DFT results

compound	symmetry	case	method	remark	result
chalcopyrite BeCN2	-	-	r²SCAN+rVV10	-	compression modulus 335 GPa
AlGaSiO4	Pna2_1	-	r²SCAN	-	shear modulus μ 28 GPa; modulus of elasticity in tension 67 GPa
Mo2Si2O7	C2/m	temperature: 300	r²SCAN+U	without scattering by spins	maximum directional κL at room temperature from the r2SCAN+U phonon Boltzmann transport equation 16.98 W/(m K); directionally averaged isotopically pure lattice thermal conductivity κ_lat at room temperature from the Boltzmann transport equation with r²SCAN+U 15.12 W/(m K); κL along a at room temperature (BTE, r2SCAN+U) 16.86 W/(m K); lattice contribution to the thermal conductivity along b at room temperature (Peierls–Boltzmann equation, r2SCAN with a Hubbard U correction) 13.16 W/(m K); phonon thermal conductivity in the c direction at room temperature from the BTE with r2SCAN+U force constants 14.75 W/(m K)
Ga12Zn5O2N14(100) surface	Pm	-	r²SCAN	may be polar	surface energy per unit area 1.6 J m⁻²
Hg3Rh	Cmmm	-	r²SCAN+rVV10	-	D_calc 13.70 g cm⁻³; energy relative to the most stable decomposition products 79 meV/atom; cohesive energy 1.99 eV per atom; DOS at EF 0.35 per eV per atom
Sc3CaO3N	Pm-3m	-	r²SCAN	-	D_calc 4.24 g cm⁻³; energy relative to the most stable decomposition products 83 meV/atom; cohesive energy 6.35 eV per atom; DOS at EF 0.27 per eV per atom
Ag	C2221	-	a learned potential, harmonic, on a structure that the potential relaxed and DFT didn't	-	wavenumber of the lowest-lying q = 0 optical phonon computed with an ML potential (negative for an unstable mode) 6 cm^-1; MLIP highest zone-center phonon frequency without the non-analytical correction 180 cm^-1; minimum phonon frequency over cell-doubling q-points with a machine-learned interatomic potential (negative values denote imaginary frequencies) 2 cm^-1; most negative phonon frequency (MLIP, 0 if no imaginary modes) 0 cm^-1; upper limit of the phonon spectrum predicted by an ML potential 180 cm^-1; average phonon frequency from a machine-learning interatomic potential 113 cm^-1
Rh3CoO6	R3	temperature: 300, mass of: O, mass: 32.0	Boltzmann equation in r²SCAN, with O's mass set to 32	-	relative coherence contribution to the lattice thermal conductivity at room temperature (BTE, r2SCAN, one element's mass changed) 0.00 %; four-phonon scattering fraction for heat-carrying modes at room temperature from the Boltzmann transport equation with r2SCAN and an altered atomic mass for one element 2.0 %; phonon mean free path at 50% cumulative lattice thermal conductivity at room temperature (BTE, r2SCAN, one element's mass changed) 86.5 nm; κph,a (300 K, r2SCAN BTE, modified mass for one atomic species) 36.95 W/(m K); r2SCAN lattice thermal conductivity κ_lat in the b direction at room temperature from the Boltzmann transport equation with one element's mass altered 36.95 W/(m K); c-axis lattice thermal conductivity at room temperature from the Boltzmann transport equation in r2SCAN with the atomic mass of one element altered 39.65 W/(m K)
Pd3S	Cmcm	-	LDA	-	calculated band gap 0.0 eV
Mo2O3	R-3c	temperature: 300, grain: 20	Boltzmann equation in PET-OMat, on a structure that the potential relaxed and DFT didn't	-	mean lattice thermal conductivity κL at room temperature (BTE, machine learning potential) 34.17 W/(m K); highest principal lattice thermal conductivity at room temperature from the Peierls–Boltzmann equation with a machine-learned force field 34.25 W/(m K); lattice thermal conductivity along the least conductive direction at room temperature (BTE, machine-learned potential) 34.13 W/(m K); ratio of maximum to minimum directional lattice thermal conductivity at room temperature from the Boltzmann transport equation with a machine learning interatomic potential 1.00; MLIP-BTE average κ_lat at room temperature with no isotope scattering 36.12 W/(m K); mode-averaged relative phonon linewidth ⟨Γ/ω⟩ (MLFF + BTE, 300 K) 0.75 %
Au3Ag2Rb(100) surface	Cmmm	-	r²SCAN	-	surface energy per unit area 0.7 J m⁻²
GaCdRbCs2Te4	P2_12_12_1	temperature: 300	r²SCAN	-	κL,c(300 K) from DFT (r2SCAN) + phonon BTE 0.25 W/(m K)